An O atom (bonded to 2 Ga and 1 Zn; 2.61 Å from the defect) at an O vacancy holding two H (charge +2; as one H on metal and a hydroxyl; the missing O was bonded to 2 Ga and 2 Zn; nearest metals Ga at 1.7 Å, Ga at 2.3 Å, Zn at 2.4 Å, Zn at 2.5 Å and Ga at 3.5 Å) in amorphous gallium-zinc oxide (2:1 Ga:Zn) was studied in LAK on r2SCAN geometries (remark: such values missed their lab check; a learned potential made the glass), where its C_Q(¹⁷O) equals 5.57 MHz. the reaction of the F⁻ anion with Y(OH)₂(H₂O)–OY(OH)₂(H₂O) (model compound for Y₂O₃) that cleaves the Y–O linkage in water (3 further explicit waters, etchant at 1 mol/L, a path on which the metal first binds the new group) was studied in PBE0-D3(BJ)/SMD//B3LYP-D4 (remark: this method missed its lab check; the change with temperature is unreliable; rough, as its top isn't a saddle; the metal has fewer neighbors than in many solids, so may react far more easily than its film; the metal may hold too few waters; ωB97M-V's barriers on metals are below measured ones; forms with a further bridge, which can be much lower, were left out), where its log10 of the Eyring rate constant per bond (s⁻¹) at 80 °C and 1 M etchant equals 8.7. Ir substituting for one Ru atom at a depth of 4.4 Å in Ru(101̄1) was studied in BEEF-vdW on rescaled rev-vdW-DF2 geometries (remark: the same calculation in rev-vdW-DF2 missed its lab check on pure metals), where its formation energy of substitutional Ir on the Ru site (referenced to the elemental solids) equals -0.21 eV. Within LC-ωPBE-D3(BJ)/SMD//B3LYP-D4, the aqueous cleavage of the Si-Si bond of Si(OH)3-Si(SiH3)3 (a cluster model of silicon) by F⁻ (3 further explicit waters, etchant at 1 mol/L, associative path) (remark: this method missed its lab check) is found to have a ΔG‡(25 °C, largest rise from reactants or any earlier minimum) of 51.3 kJ mol⁻¹ and a log10 of the Eyring rate constant per bond (s⁻¹) at 25 °C and 1 M etchant of 3.8.